Simulation summary

## trigonal Al3PAsSb in P3m1
B3LYP results
calculated E_g: 1.82 eV

## trigonal BaPb2Te3 in P-3m1, +1% equibiaxial strain in (0001), other strain components zero
r²SCAN results
electron effective mass m*: 0.21 m_e